Computed values

According to WC, MgCdSe2 in P3m1 has a calculated direct gap Eg,dir of 1.284 eV.
At the PBE level, N3 Nb2 V1 in P-3m1 (P = 1.5 GPa) shows an average DOS within approximately ±0.2 eV of the Fermi level of 0.598 states/eV per atom.
At the PBEsol level, AgCrS2 in R-3m (on the lattice of AuCrS2) shows an effective mass of electrons of 0.58 m_e.
According to PBE, Bi1 Pt2 Y5 in I4/mcm (remark: doubtful: it includes the strain energy of another functional's geometry) has a heat of formation of -0.92 eV/atom.